[HISS] monoclinic hafnium oxide (space group P21/c), (H_i + Si_Hf) complex, net spin 1 μB at charge 0 and 0 μB at charge -1 (remark: one charge is never the lowest (negative U); the host also self-traps holes; such values missed their lab check): photon energy of vertical emission on hole capture at charge -1, if radiative = 0.37 eV, E_abs for hole photoemission to the valence band from q = 0 (vertical) = 5.97 eV
[r2SCAN] HfZrO4 (space group Pc), Au on Hf's site, net spin 0 μB at charge -3 and 1 μB at charge -4 (remark: it has rearranged away from the named sites; one charge is never the lowest (negative U); the host also self-traps holes; such energies were too low in their lab check): photon energy of vertical emission on hole capture at charge -4, if radiative = 2.93 eV